First-principles data

According to r²SCAN+rVV10, Pn-3m Cu2O(111) on Pmc21 AlGaN2(110) [wurtzite (10-10)], fit 2 has a work of separation per unit area of 2.40 J/m², a shortest nearest-neighbour distance across the interface of 1.79 Å and an interface dipole barrier of 0.0881 eV.
According to r²SCAN+rVV10, a Lu2Ti2O7(110)/ZnSe(110) junction has a work of separation per unit area of 0.438 J/m², a shortest nearest-neighbour distance across the interface of 2.00 Å and an interface dipole barrier of -1.43 eV.
At the r²SCAN+rVV10 level, a hexagonal La(0001)/CdF2(111) junction (remark: this method failed a lab check: work of separation) shows a work of separation per unit area of 2.07 J/m².
At the r²SCAN+rVV10 level, the MgCO3(10−14)/Ni(001) interface (remark: this method failed a lab check: a work of adhesion's change between two substrates) shows an interface separation energy of 0.730 J/m², an interfacial work of adhesion (bounded above by 2γ of the metal) of 0.732 J/m² and a contact angle of 138 deg.
According to r²SCAN+rVV10, a SrCl2(111)/rhombohedral Ga2O3(0001) junction has a work of separation per unit area of 0.964 J/m², a shortest nearest-neighbour distance across the interface of 2.25 Å and an interface dipole barrier of 1.28 eV.
At the r²SCAN+rVV10 level, a MnAl(001)/CaS(100) junction, coincidence cell 2 (remark: this method failed a lab check: work of separation) shows a work of separation per unit area of 0.763 J/m².
At the r²SCAN+rVV10 level, Fm-3m CaF2(110) on F-43m YNiBi(110) shows a work of separation per unit area of 0.840 J/m², a shortest nearest-neighbour distance across the interface of 2.22 Å and an interface dipole barrier of -1.78 eV.
According to r²SCAN+rVV10, a KCl(100)/ZnTe(100) junction has a work of separation per unit area of 0.344 J/m², a shortest nearest-neighbour distance across the interface of 2.50 Å and an interface dipole barrier of -1.39 eV.
At the r²SCAN+rVV10 level, a Ca2PI(10-14)/GaAs(110) junction shows a work of separation per unit area of 0.525 J/m², a shortest nearest-neighbour distance across the interface of 2.42 Å and an interface dipole barrier of -1.01 eV.
At the r²SCAN+rVV10 level, C2/m CuAl(001) on Fm-3m RbBr(110) (remark: this method failed a lab check: work of separation) shows a work of separation per unit area of 0.518 J/m².
At the r²SCAN+rVV10 level, a K2S(111)/CsS(010) junction shows a work of separation per unit area of 0.190 J/m², a shortest nearest-neighbour distance across the interface of 3.44 Å and an interface dipole barrier of -0.611 eV.
At the r²SCAN+rVV10 level, the Sr-terminated SrHfO3(101)/Ni(001) interface (remark: this method failed a lab check: a work of adhesion's change between two substrates) shows an interface separation energy of 1.45 J/m², an interfacial work of adhesion (bounded above by 2γ of the metal) of 1.45 J/m² and a contact angle of 120 deg.
According to r²SCAN+rVV10, a KCl(100)/Cs2HgO2(001) junction, coincidence cell 2 has a work of separation per unit area of 0.179 J/m², a shortest nearest-neighbour distance across the interface of 2.67 Å and an interface dipole barrier of 0.655 eV.
According to r²SCAN+rVV10, a SnS2(0001)/KErTe2(10-14) junction has a work of separation per unit area of 0.272 J/m², a shortest nearest-neighbour distance across the interface of 3.35 Å and an interface dipole barrier of 0.458 eV.
According to r²SCAN+rVV10, a CdZnTe2(001) [zincblende (100)]/BaCeO3(010) junction has a work of separation per unit area of 0.949 J/m², a shortest nearest-neighbour distance across the interface of 1.89 Å and an interface dipole barrier of 2.37 eV.
At the r²SCAN+rVV10 level, a La2O2S(0001)/La2O2Se(0001) junction, coincidence cell 3 shows a work of separation per unit area of 2.13 J/m², a shortest nearest-neighbour distance across the interface of 2.40 Å and an interface dipole barrier of -0.0527 eV.
At the r²SCAN+rVV10 level, Pm-3m TmTl(110) on Pnma CaTiO3(100) (remark: this method failed a lab check: work of separation) shows a work of separation per unit area of 2.29 J/m².
According to r²SCAN+rVV10, an AlN(0001)A/Zn2SnO4(101) [spinel (111)] junction has a work of separation per unit area of 4.61 J/m², a shortest nearest-neighbour distance across the interface of 1.80 Å and an interface dipole barrier of -0.257 eV.
According to r²SCAN+rVV10, a NaI(100)/Na3OCl(100) junction has a work of separation per unit area of 0.901 J/m², a shortest nearest-neighbour distance across the interface of 2.28 Å and an interface dipole barrier of 0.598 eV.
At the r²SCAN+rVV10 level, a SrF2(110)/WS2(0001) junction, coincidence cell 2 shows a work of separation per unit area of 0.303 J/m², a shortest nearest-neighbour distance across the interface of 3.14 Å and an interface dipole barrier of -0.168 eV.
At the r²SCAN+rVV10 level, a CaF2(111)/GaP(111)B junction, coincidence cell 2 shows a work of separation per unit area of 0.530 J/m², a shortest nearest-neighbour distance across the interface of 1.91 Å and an interface dipole barrier of -0.674 eV.
At the r²SCAN+rVV10 level, a ZnSe(110)/InGaN2(100) [wurtzite (11-20)] junction, coincidence cell 2 shows a work of separation per unit area of 0.801 J/m², a shortest nearest-neighbour distance across the interface of 1.91 Å and an interface dipole barrier of 0.945 eV.
At the r²SCAN+rVV10 level, a Cu3PSe4(010)/ZnSb(001) junction shows a work of separation per unit area of 0.655 J/m², a shortest nearest-neighbour distance across the interface of 2.55 Å and an interface dipole barrier of -0.0902 eV.
According to r²SCAN+rVV10, a PtSn(10-10)/4H SiC(11-20) junction (remark: this method failed a lab check: work of separation) has a work of separation per unit area of 1.91 J/m².